[r2SCAN+rVV10] V4Mo3O19 (space group P21/m): bulk modulus K = 66 GPa